First-principles data

- tetragonal perovskite barium titanate, N dopant on an O site (N$_{O}$), Wyckoff position 2c, coordinated by 2 Ti at an average distance of 1.99 Å: DD-RSH-CAM (remark: the perfect host is probably unstable at 0 K; an unsure finite-size correction; this method missed its lab check) transition level ε(4+/5+) measured from the VBM 1.28 eV, transition level ε(4+/5+) measured down from the CBM 3.08 eV
- hawleyite (cadmium sulfide), Cl dopant on a S site (Cl$_{S}$): DD-RSH-CAM + a hydrogenic model with r2SCAN's band mass (remark: this method missed its lab check) transition level ε(0/1+) measured from the VBM 2.65 eV, donor ionization energy (0/1+) 0.03 eV; vs experiment: CdS (P63mc): defect level below the conduction band 0.03 eV (single crystal, for Cl, donor), defect level below the conduction band 32.7 meV, or 0.0327 eV (for Cl, donor, S site)
- wurtzite aluminum nitride, S dopant on a N site (S$_{N}$), ground-state configuration in each charge state: r2SCAN (remark: not checked against measurements) transition level ε(0/1+) measured from the VBM 4.63 eV, pressure coefficient of ε(+1/0) − E$_{V}$ 14 meV/GPa, d[E$_{C}$ − ε(+1/0)]/dP 28 meV/GPa
- monoclinic HfO2 in P21/c, Se on O's site, on the O site with 3 Hf neighbours at a mean 2.08 Å, net spin 0 μB at charge +4 and 1 μB at charge +3, in a metastable form at charge +4: HISS (remark: it has rearranged away from the named sites; one charge is never the lowest (negative U); this method missed its lab check) transition level ε(3+/4+) measured from the VBM 2.40 eV, transition level ε(3+/4+) measured down from the CBM 4.17 eV
- anatase titanium dioxide in I4$_{1}$/amd, W dopant on a Ti site (W$_{Ti}$): HSE06 (remark: spin-orbit coupling matters here, and is left out; less sure for a partly filled d or f shell; the host's gap is unsure) transition level ε(1+/2+) measured from the VBM 3.64 eV, transition level ε(1+/2+) measured down from the CBM 0.04 eV
- single Cl-for-S substitution in a freestanding 2H-WS$_{2}$ monolayer strained in plane to ε$_{xx}$ = ε$_{yy}$ = +4%: HSE06 (remark: a shallow level, mostly set by the cell's size; depends on the cell's size; such values missed their lab check) transition level ε(0/1+) measured from the VBM 0.88 eV, donor ionization energy (0/1+) 0.50 eV, absolute (+1/0) transition level (vacuum level = 0) -5.01 eV
- 4H-SiC in P63mc, Tc on Si's site, in its lowest form at each charge: DD-r2SCAN (remark: its two charges lie on unlike sites or axes; not checked against measurements) acceptor ionization energy (1-/0) 2.58 eV, pressure coefficient of ε(0/-1) − E$_{V}$ 5 meV/GPa, d[E$_{C}$ − ε(0/-1)]/dP -2 meV/GPa
- wurtzite beryllium oxide in P6$_{3}$mc, Ta dopant on a Be site (Ta$_{Be}$): G0W0 from r2SCAN + r2SCAN relaxation energies (remark: not converged with the cell's size; spin-orbit coupling matters here, and is left out; less sure for a partly filled d or f shell; an unsure finite-size correction; the host's gap may be too narrow; not checked against measurements) transition level ε(3-/1-) measured from the VBM 9.03 eV
- S_Sn substitutional impurity in free-standing monolayer SnS with a puckered honeycomb lattice: r2SCAN+rVV10 (remark: the same atoms are lower as another defect; such values missed their lab check) transition level ε(0/2+) measured from the VBM -0.06 eV, transition level ε(0/2+) measured down from the CBM 1.93 eV, absolute (+2/0) transition level (vacuum level = 0) -5.01 eV
- wurtzite zinc oxide in P6$_{3}$mc, Co dopant on a Zn site (Co$_{Zn}$): DD-RSH-CAM (remark: less sure for a partly filled d or f shell; the host's gap may be too wide; this method missed its lab check) transition level ε(0/1+) measured from the VBM 2.05 eV, donor ionization energy (0/1+) 1.89 eV
- bixbyite indium oxide, Se dopant on an O site (Se$_{O}$): DD-RSH-CAM (remark: an unsure finite-size correction; the carriers may be the host's own; a charge may not be stable; the host's gap may be too wide) transition level ε(4+/6+) measured from the VBM 1.51 eV, transition level ε(4+/6+) measured down from the CBM 2.17 eV
- isolated phosphorus adatom on an unsupported 2H-MoS$_{2}$ monolayer: dielectric-dependent range-separated hybrid r2SCAN (remark: the same atoms are lower as another defect; such values missed their lab check) transition level ε(0/1+) measured from the VBM 0.85 eV, donor ionization energy (0/1+) 1.90 eV, absolute (+1/0) transition level (vacuum level = 0) -5.81 eV, acceptor ionization energy (1-/0) 2.22 eV, transition level ε(1-/0) measured down from the CBM 0.54 eV, absolute (0/-1) transition level (vacuum level = 0) -4.44 eV
- cubic diamond (carbon), substitutional Ru (Ru$_{C}$): r2SCAN with HSE06 band edges (remark: less sure for a partly filled d or f shell; the host's gap may be too narrow) transition level ε(0/1+) measured from the VBM 0.35 eV, donor ionization energy (0/1+) 4.95 eV, acceptor ionization energy (1-/0) 4.97 eV, transition level ε(1-/0) measured down from the CBM 0.33 eV
- Mo at the Se position paired with a vacancy of Se across the layer in a free-standing 2H-MoSe$_{2}$ monolayer: dielectric-dependent range-separated hybrid r2SCAN (remark: such values missed their lab check) transition level ε(0/1+) measured from the VBM 0.67 eV, donor ionization energy (0/1+) 1.77 eV, absolute (+1/0) transition level (vacuum level = 0) -5.32 eV, acceptor ionization energy (1-/0) 1.77 eV, transition level ε(1-/0) measured down from the CBM 0.67 eV, absolute (0/-1) transition level (vacuum level = 0) -4.22 eV
- Ta_B defect in a freestanding h-BN monolayer: HSE06 (remark: such values missed their lab check) transition level ε(1+/2+) measured from the VBM -1.35 eV, absolute (+2/+1) transition level (vacuum level = 0) -7.92 eV, transition level ε(0/1+) measured from the VBM 2.39 eV, absolute (+1/0) transition level (vacuum level = 0) -4.17 eV, acceptor ionization energy (1-/0) 5.08 eV, absolute (0/-1) transition level (vacuum level = 0) -1.49 eV
- monoclinic ZrO2 in P21/c, Ge on Zr's site, in its lowest form at each charge: DD-r2SCAN (remark: not checked against measurements) transition level ε(0/1+) measured from the VBM 1.02 eV, pressure coefficient of ε(+1/0) − E$_{V}$ 9 meV/GPa, d[E$_{C}$ − ε(+1/0)]/dP -7 meV/GPa
- Sc substitutional at the W site of freestanding single-layer 2H-WSe$_{2}$: r2SCAN+rVV10 with spin–orbit coupling (remark: such values missed their lab check) transition level ε(0/1+) measured from the VBM -0.28 eV, donor ionization energy (0/1+) 1.69 eV, absolute (+1/0) transition level (vacuum level = 0) -5.37 eV, acceptor ionization energy (1-/0) 0.55 eV, transition level ε(1-/0) measured down from the CBM 0.86 eV, absolute (0/-1) transition level (vacuum level = 0) -4.54 eV
- Si$_{2}$ON$_{2}$ (disilicon dinitride oxide) in Cmc2$_{1}$, Mn dopant on a Si site (Mn$_{Si}$): HSE06 (remark: less sure for a partly filled d or f shell; the host's gap may be too narrow; this method missed its lab check) transition level ε(0/1+) measured from the VBM 1.02 eV, donor ionization energy (0/1+) 5.57 eV, acceptor ionization energy (1-/0) 2.13 eV, transition level ε(1-/0) measured down from the CBM 4.46 eV, transition level ε(2-/1-) measured from the VBM 3.81 eV, transition level ε(2-/1-) measured down from the CBM 2.78 eV
- monoclinic gallium oxide, N dopant on an O site (N$_{O}$), on O bonded to 4 Ga at 2.01 Å on average, magnetization 1 μB per cell at charge 0 and 0 μB per cell at charge -1, not the lowest-energy form at charge 0: r2SCAN (remark: this method missed its lab check) acceptor ionization energy (1-/0) 0.92 eV, transition level ε(1-/0) measured down from the CBM 2.10 eV; vs experiment: Ga2O3 (β, C2/m): defect level above the valence band 0.165 eV (film, for N, acceptor)
- alpha-silicon nitride in P31c, Fe interstitial (Fe$_{i}$): r2SCAN with HSE06 band edges (remark: a lower state may be missing; less sure for a partly filled d or f shell; an unsure finite-size correction; the carriers may be the host's own; a charge may not be stable; the host's gap may be too narrow) transition level ε(4-/3-) measured from the VBM 5.66 eV, transition level ε(4-/3-) measured down from the CBM 0.47 eV
- α-quartz SiO2 in P3221, interstitial Ag, in its lowest form at each charge: DD-r2SCAN (remark: not checked against measurements) transition level ε(1+/2+) measured from the VBM 1.60 eV, pressure coefficient of ε(+2/+1) − E$_{V}$ 81 meV/GPa, d[E$_{C}$ − ε(+2/+1)]/dP 48 meV/GPa
- an adatom of Ti on free-standing monolayer arsenene (buckled honeycomb): rev-vdW-DF2 (remark: such values missed their lab check) acceptor ionization energy (1-/0) 1.56 eV, transition level ε(1-/0) measured down from the CBM 0.00 eV, absolute (0/-1) transition level (vacuum level = 0) -3.93 eV
- InAl7N8 in Cm, interstitial Ni, an ordered alloy: r2SCAN with HSE06 band edges (remark: a lower state may be missing; less sure for a partly filled d or f shell; the host's gap may be too narrow) transition level ε(1+/2+) measured from the VBM 1.92 eV, transition level ε(1+/2+) measured down from the CBM 2.61 eV, transition level ε(0/1+) measured from the VBM 2.67 eV, donor ionization energy (0/1+) 1.86 eV
- 2V_S (adjacent, same sublayer) in free-standing monolayer 1T-SnS$_{2}$: r2SCAN+rVV10 with spin–orbit coupling (remark: such values missed their lab check) transition level ε(1+/2+) measured from the VBM 0.83 eV, transition level ε(1+/2+) measured down from the CBM 1.12 eV, absolute (+2/+1) transition level (vacuum level = 0) -6.28 eV, transition level ε(2-/1-) measured from the VBM 2.54 eV, transition level ε(2-/1-) measured down from the CBM -0.59 eV, absolute (-1/-2) transition level (vacuum level = 0) -4.57 eV